Simulation summary

| formula | case | theory | remark | result |
|---|---|---|---|---|
| the reaction Al(C2H5)3* + TiF4* → Al(C2H5)3F* + TiF3* on Al-terminated γ-TiAl(110) | - | optB88-vdW//rev-vdW-DF2 | this method puts whole depositions too far uphill | reaction energy with each species adsorbed separately 0.40 eV |
| thermal ALD of Ir on Ir(111) from IrCl3, then N2H4 | doses: 10 Pa for 2 s then 100 Pa for 10 s, with 5 s purges | a mean-field microkinetic model on optB88-vdW//rev-vdW-DF2 (worse than guessing on published processes) | this model missed its lab check; self-limited growth | net number of Ir atoms deposited per unit area per cycle at 100 °C 0.55 atoms/nm²; net number of Ir atoms deposited per unit area per cycle at 200 °C 3.7 atoms/nm² |
| the first transition state in the aqueous oxidation of the Si-Ge bond of SiH(GeH3)(OH)-GeH3 (a cluster model of SiGe) by H2O2 | 3 further explicit waters, etchant at 1 mol/L, multistep oxidation; at this point: Si-O forms and H transfer | B3LYP-D4/C-PCM | - | interatomic distance r(Si-Ge) for the bond to the departing group 2.407 angstrom; magnitude of the imaginary frequency ν‡ 334 cm-1; r(Si–O, forming) 2.001 angstrom; angle between the forming bond and the leaving-group bond 85 degrees |
| gas-phase reaction SiCl2(NH3) → SiCl2 + NH3 | - | a collision-limit estimate on ωB97M(2)//PBE0-D3(BJ) | not checked against measurements | log10 of an upper bound on the high-pressure rate constant in s⁻¹ at 200 °C 7.8; log10 of an upper bound on the high-pressure rate constant in s⁻¹ at 300 °C 9.4; log10 of an upper bound on the high-pressure rate constant in s⁻¹ at 400 °C 10.5 |
| gas-phase dissociation AlMe3(NMe3) → AlMe2(NMe3) + CH3 | - | B2GP-PLYP-D3(BJ)//ωB97X-D3(BJ) | not checked against measurements | bond dissociation energy (BDE) at 0 K 3.63 eV |
| bare Ru(0001) slab | reaction Ru(PhEt)(Et-chd) → Ru(PhEt)* + Et-chd* (Ru(PhEt)(Et-chd) = (1-ethyl-1,4-cyclohexadiene)(ethylbenzene)ruthenium) at a full inhibitor layer of butanethiol (bound by BuSH → C4H9S* + ½ H2; 5.7 per nm²), 1.57 nm² cell, gas at 10 Pa | transition-state theory on optB88-vdW//r2SCAN+rVV10 | not checked against measurements; a surface atom is drawn up, over an unknown barrier; from a constrained structure, not a true saddle; its electronic state is in doubt; with estimated vibrations | log10 of the surface reaction rate constant relative to the adsorbed state, k in s⁻¹, T = 250 °C -55.2 |
| gas-phase reaction BH2(NHMe) → BH + MeNH2 | - | ωB97M-V//PBE0-D3(BJ) | not checked against measurements | heat of reaction at 298 K (ΔH, negative if exothermic) 506.7 kJ mol⁻¹; reaction Gibbs free energy at 298 K and 1 bar 464 kJ mol⁻¹; reaction Gibbs free energy at 500 K and 1 bar 434 kJ mol⁻¹; reaction Gibbs free energy at 700 K and 1 bar 404 kJ mol⁻¹ |
| saddle point for the gas-phase Al(CH3)2Cl + SiH4 → Al(SiH3)(CH3)Cl + CH4 silylation reaction | singlet path | ωB97X-D3(BJ) | - | breaking Al–C bond length 2.09 angstrom; Mayer bond order of the breaking Al–C bond 0.68; breaking H–Si bond length 1.90 angstrom; Mayer bond order of the breaking H–Si bond 0.37; length of the developing aluminum–silicon bond 2.60 angstrom; Mayer bond order (MBO) of the Al–Si bond being formed 0.47 |
| amorphous SiO2 with 4.1×10¹⁴ OH/cm² | Mo(C6H6)2 adsorbed, 1.45 nm² cell | optB88-vdW//r2SCAN+rVV10 | not checked against measurements; a structure isn't fully relaxed; one patch of a glass that a learned potential made; the slab has a lower form | non-dissociative adsorption energy (negative if bound) -1.21 eV |
| V_O near the orthorhombic Hf0.5Zr0.5O2(100)/amorphous SiO2 interface | 0.7 Å into the orthorhombic Hf0.5Zr0.5O2 from interface 1, total charge +2, reaction: H in the O vacancy + H on a nearby anion → the vacancy + H2 | r2SCAN meta-GGA | one path at one site in one model; only H's modes are counted; not checked against measurements | zero-point energy correction to the forward activation energy, with hydrogen -0.117 eV; zero-point energy correction to the forward activation energy, with deuterium -0.083 eV; zero-point vibrational energy correction to the reverse activation barrier, ordinary hydrogen (¹H) -0.065 eV; ZPE(transition state) − ZPE(final state) for deuterium -0.046 eV; reaction ZPE change, products minus reactants, with ¹H -0.052 eV; ZPE correction to the reaction energy (D) -0.037 eV |
| gaseous InMe2(NHtBu) | name: (tert-butylamido)dimethylindium | ωB97M-V//ωB97X-D3(BJ) | not checked against measurements | IP_vert 7.86 eV; adiabatic IE 7.24 eV; adiabatic electron affinity (EA_a) 0.27 eV; vertical photodetachment energy of the anion 1.06 eV |
| amorphous Si3N4 with 4.3 NH2 and 4.3 NH per nm² | reaction N-H* + Ru(EtCp)2 → N-Ru(EtCp)* + EtCpH (Ru(EtCp)2 = bis(ethylcyclopentadienyl)ruthenium) at a full inhibitor layer of butylamine (bound by BuNH2 → C4H11N*; 1.7 per nm²), 1.16 nm² cell, gas at 10 Pa | transition-state theory on HSE06-D3(BJ)//r2SCAN+rVV10 | not checked against measurements; its edge-sharing tetrahedra may be unusually reactive; one patch of a glass that a learned potential made; the slab has a lower form; with estimated vibrations | Arrhenius desorption energy E_des of the gaseous product, T = 250 °C 0.68 eV; log10(k_des/s⁻¹) of the gaseous product at 250 °C 11.9 |